Computed values

acac-release step BHOC(CH₃)(CHC(CH₃)(O))* ⟶ acac* + BH* at the Rh(100) surface, acac: acetylacetonate
functional: harmonic transition-state theory on RPBE//rev-vdW-DF2
remark: a bond is so stretched that an adsorbate may be little more than its pieces; a lower path, on which other bonds change too, may exist; the barrier may be far too high, as the path may not begin at the reactant's lowest pose; further bonds break past the saddle
log₁₀ of the forward rate constant kf (s⁻¹) at 200 °C: 6.0
log₁₀ of the forward rate constant kf (s⁻¹) at 300 °C: 7.4
log₁₀ of the forward rate constant kf (s⁻¹) at 400 °C: 8.4

the reaction CH3CH2CH* → CH3CH2C* + H* on Al-terminated Ni2Al3(10-11)
functional: harmonic transition-state theory on optB88-vdW//rev-vdW-DF2
remark: the same calculation in rev-vdW-DF2 missed its lab check on barriers
log₁₀ of the forward rate constant kf (s⁻¹) at 200 °C: 0.0
log₁₀ of the forward rate constant kf (s⁻¹) at 300 °C: 2.4
log₁₀ of the forward rate constant kf (s⁻¹) at 400 °C: 4.0
common logarithm of the rate constant of the back reaction in s⁻¹ per site, at 300 °C and unit coverages: -2.7

reaction Ru(acac)2(CO)2* → Ru(acac)2(CO)* + CO* on Al-terminated RuAl(100), acac: acetylacetonate
functional: harmonic transition-state theory on rev-vdW-DF2
remark: this method missed its lab check on barriers; the barrier may be far too high, as the path may not begin at the reactant's lowest pose
log₁₀ of the forward rate constant kf (s⁻¹) at 200 °C: -11.5
log₁₀ of the forward rate constant kf (s⁻¹) at 300 °C: -7.3
log₁₀ of the forward rate constant kf (s⁻¹) at 400 °C: -4.3

surface reaction SiF₂I(a) → SiF₂(a) + I(a) on the Si termination of HfSi(210) (unit cell axes b < c < a)
functional: harmonic transition-state theory on optB88-vdW//rev-vdW-DF2
remark: the same calculation in rev-vdW-DF2 missed its lab check on barriers
log₁₀ of the forward rate constant kf (s⁻¹) at 200 °C: 11.9
log₁₀ of the forward rate constant kf (s⁻¹) at 300 °C: 12.1
log₁₀ of the forward rate constant kf (s⁻¹) at 400 °C: 12.2
common logarithm of the rate constant of the back reaction in s⁻¹ per site, at 300 °C and unit coverages: 12.1

CH₂C(CH₂)NCHCH* → CH₂C(CH₂)N* + C₂H₂* on the Ni/Si-terminated NiSi(010) surface (b < a < c)
functional: harmonic transition-state theory on optB88-vdW//rev-vdW-DF2
remark: the same calculation in rev-vdW-DF2 missed its lab check on barriers
log₁₀ of the forward rate constant kf (s⁻¹) at 200 °C: 4.9
log₁₀ of the forward rate constant kf (s⁻¹) at 300 °C: 6.3
log₁₀ of the forward rate constant kf (s⁻¹) at 400 °C: 7.2
common logarithm of the rate constant of the back reaction in s⁻¹ per site, at 300 °C and unit coverages: 4.0

reaction Al(CH₃)₂Cl₂* + Cu* → Al(CH₃)Cl₂* + Cu(CH₃)* on Al/Cu-terminated η2-CuAl(001) (axes b < c < a)
functional: harmonic transition-state theory on optB88-vdW//rev-vdW-DF2
remark: the same calculation in rev-vdW-DF2 missed its lab check on barriers; the saddle is only one stage's, and another may be higher; DFT didn't follow the whole path
log10 of the forward rate coefficient in s⁻¹ per surface site at 200 °C, for unit coverages of the reactants: 3.1
log10 of the forward rate coefficient in s⁻¹ per surface site at 300 °C, for unit coverages of the reactants: 4.6
log10 of the forward rate coefficient in s⁻¹ per surface site at 400 °C, for unit coverages of the reactants: 5.7
common logarithm of the rate constant of the back reaction in s⁻¹ per site, at 300 °C and unit coverages: 0.9

SiH₃CH₃(ads) → SiH₂CH₃(ads) + H(ads) on TaSi₂(10-12) (Si termination, Ta precoverage 17.7 nm⁻²), supercell area of 1.53 nm²
functional: harmonic transition-state theory on RPBE//rev-vdW-DF2
remark: it may split as it lands; the layer has a lower arrangement that the search missed; further bonds break past the saddle
log₁₀ of the forward rate constant kf (s⁻¹) at 200 °C: 8.9
log₁₀ of the forward rate constant kf (s⁻¹) at 300 °C: 9.7
log₁₀ of the forward rate constant kf (s⁻¹) at 400 °C: 10.2

the reaction BH* → B* + H* on Pt(111)
functional: harmonic transition-state theory on rev-vdW-DF2
remark: this method missed its lab check on barriers
log₁₀ of the forward rate constant kf (s⁻¹) at 200 °C: 7.5
log₁₀ of the forward rate constant kf (s⁻¹) at 300 °C: 8.5
log₁₀ of the forward rate constant kf (s⁻¹) at 400 °C: 9.1
common logarithm of the rate constant of the back reaction in s⁻¹ per site, at 300 °C and unit coverages: 10.4

the reaction NbF5* → NbF4* + F* on Si-terminated NbSi2(10-12) precovered with 7.8 Cl per nm², 1.53 nm² cell
functional: harmonic transition-state theory on rev-vdW-DF2
remark: this method missed its lab check on clean surfaces' barriers; the surface itself rearranges; the layer rearranges into a lower form than its reference; the layer has a lower arrangement that the search missed; counts from the reactant's rearranged layer; may be too fast, as any rise to the separated fragments isn't counted
log₁₀ of the forward rate constant kf (s⁻¹) at 200 °C: 6.2
log₁₀ of the forward rate constant kf (s⁻¹) at 300 °C: 7.1
log₁₀ of the forward rate constant kf (s⁻¹) at 400 °C: 7.7

the reaction CoCp2* → Co(cyclo[CCHCHCHCH])(Cp)* + H* on Co/Si-terminated CoSi(100) precovered with 5.1 CH3 per nm², 1.56 nm² cell
functional: harmonic transition-state theory on rev-vdW-DF2
remark: this method missed its lab check on clean surfaces' barriers; may be too fast, as any rise to the separated fragments isn't counted
log₁₀ of the forward rate constant kf (s⁻¹) at 200 °C: 12.4
log₁₀ of the forward rate constant kf (s⁻¹) at 300 °C: 12.5
log₁₀ of the forward rate constant kf (s⁻¹) at 400 °C: 12.6

reaction CuCl* + H* → Cu* + HCl* on Al/Cu-terminated θ-CuAl2(101)
functional: harmonic transition-state theory on RPBE//rev-vdW-DF2
remark: the saddle is only one stage's, and another may be higher; DFT didn't follow the whole path
log10 of the forward rate coefficient in s⁻¹ per surface site at 200 °C, for unit coverages of the reactants: -1.7
log10 of the forward rate coefficient in s⁻¹ per surface site at 300 °C, for unit coverages of the reactants: 1.0
log10 of the forward rate coefficient in s⁻¹ per surface site at 400 °C, for unit coverages of the reactants: 2.9
common logarithm of the rate constant of the back reaction in s⁻¹ per site, at 300 °C and unit coverages: 10.5

the reaction CH3OH* → CH3O* + H* on Mo(110) precovered with 12.5 CO per nm², 1.12 nm² cell
functional: harmonic transition-state theory on RPBE//rev-vdW-DF2
remark: the reactant is unbound in this method, so this means little
log₁₀ of the forward rate constant kf (s⁻¹) at 200 °C: 6.3
log₁₀ of the forward rate constant kf (s⁻¹) at 300 °C: 7.4
log₁₀ of the forward rate constant kf (s⁻¹) at 400 °C: 8.2